compound, case, theory, remark, result
gaseous Ta(NtBu)Cl3, name: (tert-butylimido)trichlorotantalum, ωB97M-V//ωB97X-D3(BJ), -, Ta 5d share of the extra electron's orbital in the relaxed anion 69 %; Cl 3p share of the extra electron's orbital in the relaxed anion 17 %; Ta 6s share of the extra electron's orbital in the relaxed anion 6 %; share of the extra electron's orbital in the relaxed anion that lies outside the free atoms' occupied shells 6 %; root-mean-square radius of the extra electron's orbital in the relaxed anion 1.7 Å
gaseous TaCl4I, name: tetrachloroiodotantalum, ωB97M-V//ωB97X-D3(BJ), -, Ta 5d share of the extra electron's orbital in the relaxed anion 67 %; Cl 3p share of the extra electron's orbital in the relaxed anion 18 %; I 5p share of the extra electron's orbital in the relaxed anion 8 %; share of the extra electron's orbital in the relaxed anion that lies outside the free atoms' occupied shells 7 %; root-mean-square radius of the extra electron's orbital in the relaxed anion 1.8 Å
gaseous Ta(O)H2, name: dihydridooxotantalum, ωB97M-V//ωB97X-D3(BJ), a ground state's spin is unsure; spin-contaminated, Ta 5d share of the extra electron's orbital in the relaxed anion 72 %; Ta 6s share of the extra electron's orbital in the relaxed anion 25 %; root-mean-square radius of the extra electron's orbital in the relaxed anion 1.7 Å
gaseous TaS, name: tantalum monosulfide, ωB97M-V//ωB97X-D3(BJ), spin-contaminated, Ta 5d share of the extra electron's orbital in the relaxed anion 99 %; root-mean-square radius of the extra electron's orbital in the relaxed anion 1.4 Å
gaseous Ta(OEt)5, name: pentaethoxotantalum, ωB97M-V//ωB97X-D3(BJ), the ion is at best metastable, Ta 5d share of the extra electron's orbital in the relaxed anion 78 %; O 2p share of the extra electron's orbital in the relaxed anion 10 %; share of the extra electron's orbital in the relaxed anion that lies outside the free atoms' occupied shells 6 %; root-mean-square radius of the extra electron's orbital in the relaxed anion 1.5 Å
gaseous Ta(NtBu)(NEt2), name: (tert-butylimido)(diethylamido)tantalum, ωB97M-V//ωB97X-D3(BJ), -, Ta 5d share of the extra electron's orbital in the relaxed anion 90 %; Ta 6s share of the extra electron's orbital in the relaxed anion 6 %; root-mean-square radius of the extra electron's orbital in the relaxed anion 1.5 Å
gaseous Ta(NMe2)3, name: tris(dimethylamido)tantalum, ωB97M-V//ωB97X-D3(BJ), the ion is at best metastable, Ta 5d share of the extra electron's orbital in the relaxed anion 43 %; Ta 6s share of the extra electron's orbital in the relaxed anion 37 %; share of the extra electron's orbital in the relaxed anion that lies outside the free atoms' occupied shells 12 %; root-mean-square radius of the extra electron's orbital in the relaxed anion 2.5 Å
gaseous Ta(NEt)Cl3, name: trichloro(ethylimido)tantalum, ωB97M-V//ωB97X-D3(BJ), -, Ta 5d share of the extra electron's orbital in the relaxed anion 69 %; Cl 3p share of the extra electron's orbital in the relaxed anion 17 %; Ta 6s share of the extra electron's orbital in the relaxed anion 6 %; share of the extra electron's orbital in the relaxed anion that lies outside the free atoms' occupied shells 7 %; root-mean-square radius of the extra electron's orbital in the relaxed anion 1.7 Å